Simulation summary

At the r²SCAN level, Cs<sub>2</sub>NaLuCl<sub>6</sub> double perovskite shows a volume of 30.3 A^3/atom.
According to r²SCAN, Nb<sub>2</sub>N (Pnnm) has a ρ<sub>ph</sub>(300 K) along the best-conducting direction (r2SCAN) of 17.10 μΩ·cm, a resistivity anisotropy ρ<sub>max</sub>/ρ<sub>min</sub> (r2SCAN) of 1.61, a Ziman resistivity ρ<sub>e</sub>-ph at T = 77 K (r²SCAN) of 2.46 μΩ·cm, a temperature coefficient of the phonon-limited resistivity at 300 K in r2SCAN of 0.40 % per K, an electron transport lifetime τ<sub>tr</sub> at 300 K (Drude model, r2SCAN) of 8.2 fs and an intraband plasma energy at the r2SCAN level of 5.23 eV.
At the r2SCAN+rVV10 level, NaScI<sub>2</sub>Cl<sub>6</sub> (C2/m) shows a ΔE<sub>f</sub> of -1.46 eV/atom.
At the r²SCAN level, Ba2AlNbO6 (P-3m1) shows a net magnetic moment μ of 0.00 μB per atom.
According to r2SCAN+rVV10, Ba<sub>2</sub>Ge (Pnma) has an electron effective mass for density of states calculations of 0.323 mₑ, a smallest principal value of the conduction-band effective mass tensor of 0.216 mₑ, a largest principal value of the conduction-band effective mass tensor of 0.754 mₑ, a splitting between the lowest and next conduction bands at the conduction band minimum of 0.74 eV, a hole density-of-states effective mass of 0.679 mₑ and an effective hole mass m<sub>h</sub>* along the direction of smallest mass of 0.21 mₑ.
According to HSE, ScSbO<sub>4</sub> (P2/c) has a volume of 11.6 A^3/atom.
At the r²SCAN level, Li<sub>3</sub>B<sub>7</sub>O<sub>12</sub> (P-1) shows a net magnetic moment μ of 0.00 μB per atom.
At the r²SCAN level, Li<sub>2</sub>MgIr (P-43m) shows a hyperbolic bandwidth of 0.00 eV, a chroma C* of 4, a color coordinate L* of 84, a CIELAB a* of 2, a b* of 4 and a smallest principal plasma frequency ħω_p of 5.25 eV.